Simulation summary

PET-MAD-S 1.6 (machine-learned potential) predicts that tetragonal Ba2 Ga1 Pd1 Rh1 [No. 129] has a lowest zone-centre optic mode frequency (negative when imaginary) of 25.55 cm⁻¹.

PET-MAD-S 1.6 (machine-learned potential) predicts that rhombohedral Ge2 Mg2 Rh3 [No. 166] (remark: without LO-TO splitting) has a highest-frequency Γ mode without LO–TO splitting of 313 cm⁻¹.

r²SCAN+D4 predicts that phosphorus replacing carbon (site 2 of 2) in monoclinic C2 Li1 O2 [No. 12] (1/20 substitution) has a calculated max. energy gap near E<sub>F</sub> of 1.160 eV and a calculated gap between the highest occupied and lowest unoccupied levels of 1.160 eV.

r²SCAN+rVV10 gives a free-standing 2D crystal of monoclinic Mo1 S2 Ta1 Te2 [No. 6] (N = 2 layers) a cleaving energy of 0.40 J m-2.

SevenNet-l3i5 (machine-learned potential) gives hexagonal C2 Ga1 Ge1 Ta4 [No. 187] a single-crystal elastic constant C44 of 91.15 GPa, a Poisson's ratio ν<sub>H</sub> in the Hill approximation of 0.320, a polycrystalline P-wave velocity of 4.741 km/s, a polycrystalline shear wave velocity of 2.439 km/s and an elastic-constant Debye temperature T<sub>D</sub> of 334.0 K.

OFR2 gives hexagonal As1 Ir1 Zr1 [No. 189] a N(E) within ~0.2 eV of E<sub>F</sub> of 0.667 states/eV per atom.

HLE16 gives TeP2O6F2 [P-3] (remark: doubtful) an effective mass of electrons of 1.92 m0.

r²SCAN gives orthorhombic Mo1 Nb2 Ta4 [No. 65] a calculated bandgap of 0.00 eV.